Formula & Case & Method & Remark & log10 of the forward rate constant from the adsorbed state (s⁻¹) at 250 °C \\
\hline
amorphous SiO₂ with a methylated surface, used as a model of SiOCH, having 2.8 Si-CH₃ and 1.4 OH per square nanometer & reaction O-H* + SiH3(NiPr2) → O-SiH2(NiPr2)* + H2 (SiH3(NiPr2) = (diisopropylamino)silane), 1.45 nm² supercell, gas pressure 10 Pa & transition-state theory on rev-vdW-DF2//r2SCAN+rVV10 & this method missed its lab check on sticking probabilities; one patch of a glass that a learned potential made; the slab may have a lower form; with estimated vibrations & -2.7 \\
β-Si3N4(0001) with 6.0 OH and 6.0 NH per nm² & reaction RuCpEt(CO)2 → Ru(C5H5)Et(CO)* + CO (RuCpEt(CO)2 = dicarbonyl(cyclopentadienyl)(ethyl)ruthenium), 1.50 nm² cell, gas at 10 Pa & transition-state theory on HSE06-D3(BJ)//r2SCAN+rVV10 & r2SCAN+rVV10 missed its lab check on sticking probabilities; the slab has a lower form; with estimated vibrations & -7.8 \\